formula; system; functional; result
(101) surface of α-cristobalite SiO2 with 4.9 Q³ silanols per nm²; "reaction O-Al(NMe2)2* + H2O → O-Al(NMe2)(OH)* + HNMe2 (co-reactant's ligand exchange; following O-H* + Al(NMe2)3 → O-Al(NMe2)2* + HNMe2; the grafted Al is bonded to one O and one OH of the surface), A_cell = 1.63 nm²"; r²SCAN+rVV10; saddle-point imaginary-mode frequency (lower bound) 275 cm^-1
otherwise clean Si(001)-2×1, with its top three layers of Ge; reaction Cl* + H* → HCl(g) (recombinative desorption) at the two atoms of one dimer (Ge-Cl and Ge-H), in-plane supercell area 2.36 nm²; r²SCAN+rVV10; lower bound on the imaginary mode frequency at the first-order saddle point 267 cm^-1
H-passivated Ge(001)-(2×1); "reaction Si2H6(g) + H* → SiH3* + SiH4(g) (exchange with a surface group; the molecule's Si atom gives one of its own H atoms to the leaving group, and takes the surface's) at a surface Sn atom next to Ge, in-plane supercell area 2.56 nm²"; r²SCAN+rVV10; lower bound on the imaginary mode frequency at the first-order saddle point 41 cm^-1